{"formula": "hydroxylated monoclinic HfO2(-111), with 2.3 terminal OH and 2.3 bridging OH per nm²", "case": "C atom (bonded to 3 H and Zn) of intact adsorbed ZnMe2, coverage 0.76 per nm²", "xc": "HSE06 ΔSCF on r2SCAN+rVV10 geometries", "remark": "its lab check passed, but had no case like this", "binding energy Eb of the carbon 1s level with respect to the vacuum level of the surface without adsorbates (calibrated to one measured line) [eV]": 288.43}
{"formula": "Ru(0001), with a full layer of H in fcc hollows", "case": "C atom (in a molecule with no bond to the surface; bonded to 3 H and C; one of 2 alike) of intact adsorbed AlMe2(OiPr), coverage 0.99 per nm²", "xc": "r2SCAN ΔSCF on r2SCAN+rVV10 geometries", "remark": "its lab check passed, but had no case like this; at best metastable, as a reacted form is lower", "C 1s binding energy (referenced to the Fermi level, calibrated to one measured line) [eV]": 283.94}
{"formula": "clean β-Si3N4(0001) surface", "case": "C atom (in CH3; bonded to 3 H, and to Si of the surface) of the adsorbed product of the step AlMe2(OiPr) → AlMe(OiPr)* + Me*, surface coverage 0.67 nm⁻²", "xc": "r2SCAN ΔSCF on r2SCAN+rVV10 geometries", "remark": "its lab check passed, but had no case like this; the surface is metastable, as it has a lower form; the product may have lower forms", "binding energy Eb of the carbon 1s level with respect to the vacuum level of the surface without adsorbates (calibrated to one measured line) [eV]": 288.98}
{"formula": "hydroxylated α-Al2O3(0001) slab carrying 15.3 bridging OH groups per square nanometer of surface", "case": "C atom (bonded to 3 H and O; one of 3 alike) of intact adsorbed Al(OMe)3, surface coverage 0.73 nm⁻²", "xc": "r2SCAN ΔSCF on r2SCAN+rVV10 geometries", "remark": "its lab check passed, but had no case like this", "binding energy Eb of the carbon 1s level with respect to the vacuum level of the surface without adsorbates (calibrated to one measured line) [eV]": 291.02}
{"formula": "(101) surface of α-cristobalite SiO2 with a single-silanol density of 4.9 nm⁻²", "case": "C atom (in a molecule with no bond to the surface; bonded to 3 H and N; one of 8 alike) of intact adsorbed Zr(NMe2)4, surface coverage 0.61 nm⁻²", "xc": "HSE06 ΔSCF on r2SCAN+rVV10 geometries", "remark": "its lab check passed, but had no case like this; at best metastable, as a reacted form is lower", "binding energy Eb of the carbon 1s level with respect to the vacuum level of the surface without adsorbates (calibrated to one measured line) [eV]": 291.32}